| Formula | Space group | System | Method | Result |
|---|---|---|---|---|
| TiRuBr₆ | P-31m, No. 162 | +1% (0001) biaxial strain, out-of-plane dimension fixed | r2SCAN+rVV10 | average nearest-neighbor distance ⟨dNN⟩ 2.518 Å; shortest Ru nearest-neighbour distance 2.518 Å; longest center-to-vertex distance in the Ru coordination polyhedron 2.518 Å |
| Nb₄Co₃Ni₃Cu₂ | Pm, No. 6 | cell parameters taken from Nb₄Co₃Ni₃Al₂ | r²SCAN | average nearest-neighbor distance ⟨dNN⟩ 2.487 Å; avg. NN distance at the Cu site (6 neighbors) 2.391 Å |